bare cobalt(0001), reaction [C6H5N]H* + CoCp2 → [C6H5N]Co(C5H5)* + CpH (CoCp2 = bis(cyclopentadienyl)cobalt) at a full inhibitor layer of aniline (bound by aniline → C6H6N* + ½ H2; 2.0 per nm²), less one molecule per cell,, supercell area of 1.47 nm²
functional: optB88-vdW//r2SCAN+rVV10
remark: not checked against measurements; a structure isn't fully relaxed; from a constrained structure, not a true saddle
TS energy relative to separated reactants: 1.70 eV
reaction barrier from the adsorbed state: 2.88 eV

amorphous InGaZnO$_{4}$ generated with a cooling rate of 270 K/ps, O atom (bonded to 2 Ga and 2 Zn at 1.84 to 2.33 Å), quenched structure 6, no defects
functional: r2SCAN
remark: such values missed their lab check; a learned potential made the glass
C_Q (e²qQ/h) of ¹⁷O: 2.97 MHz
quadrupole asymmetry parameter η: 0.46

bare monoclinic HfO2(-111), O atom (bonded to C; 5.3 Å above the adsorbate-free surface's top heavy atom) of intact adsorbed Mo(CO)6, coverage 0.76 per nm²
functional: r2SCAN on r2SCAN+rVV10 geometries
ground-state partial charge on O from Bader analysis: -1.14 e
Bader charge of O with the core hole (hole charge included): -0.68 e
Bader electrons gained by the adsorbate upon core-hole creation (overestimates the charge transfer): 0.16

bare Mo(110), reaction Mo(CO)6 → Mo(CO)5* + CO* at a full inhibitor layer of aniline (bound by aniline → C6H6N* + ½ H2; 2.6 per nm²), 1.54 nm² cell
functional: r2SCAN+rVV10
partial charge of the reacting C atom at the transition state from Bader analysis: 0.34 e

reactant complex of the gas-phase reaction Hf(N(CH3)2)4 + cyclo[NHSiH2NHSiH2] → Hf(NHSiH2NHSiH2N(CH3)2)(N(CH3)2)3, singlet; second reactant: a molecular model of a silazane ring of two Si; surface modeled: silicon nitride
functional: PBE0-D3(BJ)//ωB97X-D3(BJ)
remark: not checked against measurements; a structure keeps a stray imaginary mode
ΔH(298 K) relative to separated reactants: -67.3 kJ/mol

wurtzite Al$_{0.67}$Sc$_{0.33}$N doped with 12.5% Y on the cation sites, fully relaxed, single Al$_{26}$Sc$_{16}$Y$_{6}$N$_{48}$ SQS
functional: r2SCAN
remark: the same calculation in r2SCAN+rVV10 missed its lab check
basal-plane high-frequency permittivity ε$_{∞}$,11, 3 ∥ c: 5.28
out-of-plane optical dielectric constant (parallel to c): 5.49

In-Ga-O in the amorphous phase (In:Ga at. ratio 3:1), O atom (bonded to 2 In and 1 Ga; 2.84 Å from the defect) at interstitial H (charge -1; as H on metal; nearest metals In at 1.9 Å, In at 2.0 Å, Ga at 2.8 Å, Ga at 3.2 Å and In at 3.4 Å)
functional: HSE06 on r2SCAN geometries
remark: such values missed their lab check; a learned potential made the glass; usually not the lowest form at this charge
C_Q (e²qQ/h) of ¹⁷O: 5.13 MHz

Rh (Fm-3m), free-standing 1.76 nm thick (111) film, 8 atomic layers, with 8 H atoms/nm² adsorbed in an ordered layer on the top face, 300 K, current along [10-1]
functional: RPBE on rescaled r2SCAN geometries
remark: not checked against measurements; functionals differ widely on its moments
width-normalised ballistic conductance for a chemical potential shift of -0.2 eV: 39.2 G₀/nm
width-normalised ballistic conductance for a chemical potential shift of -0.1 eV: 37.5 G₀/nm
width-normalised ballistic conductance for a chemical potential shift of +0.1 eV: 38.1 G₀/nm
width-normalised ballistic conductance for a chemical potential shift of +0.2 eV: 36.7 G₀/nm